RPBE ΔSCF on r2SCAN+rVV10 geometries gives a surface Cu atom (bonded to 9 Cu, and to Cl of the adsorbate; level with the adsorbate-free surface's top heavy atom; one of 9 alike) beside reacted BiCl3 (split into Bi (on Cu) and 3 × Cl (on Cu)) on bare Cu(111) (coverage 1.14 per nm²) (remark: its lab check passed, but had no case like this; other products may be lower) an EB(Cu 2p3/2) (EF = 0, calibrated to one experimental line) of 932.64 eV and a copper 2p3/2 core-electron binding energy shift (ΔCEBE) from the same level in the substrate of -0.17 eV.